Task: estimate the r2SCAN+rVV10 result for the reaction Mo(CO)5* + H2 → Mo(CO)5(H2) (which leaves the surface) on amorphous WO3 with 4.1 OH per nm² (a model of tungsten's native oxide), carrying the product of Mo(CO)6 → Mo(CO)5* + CO (simulation cell cross-section 1.46 nm²) (remark: one patch of a glass that a learned potential made; the precursor's own reaction is doubtful).
Answer: Mo–H separation at the saddle point for the bond that forms 2.73 Å, d_TS(Mo–O) of the bond cleaved in the reaction 2.87 Å, lower bound on ν_imag of the transition state 107 cm⁻¹ and zero-point correction to the TS energy referenced to the separated reactants 0.07 eV

Q: What does r2SCAN+rVV10 give for the reaction Mo(CO)5* + H2 → Mo(CO)5(H2) (which leaves the surface) on Cu2O(100) with 5.6 bridging OH per nm² (a model of copper's native oxide), carrying the product of Mo(CO)6 → Mo(CO)5* + CO (simulation cell cross-section 1.43 nm²)?
A: The Mo–H separation at the saddle point for the bond that forms is 2.70 Å, the d_TS(Mo–O) of the bond cleaved in the reaction is 3.02 Å, the lower bound on ν_imag of the transition state is 151 cm⁻¹ and the zero-point correction to the TS energy referenced to the separated reactants is 0.07 eV.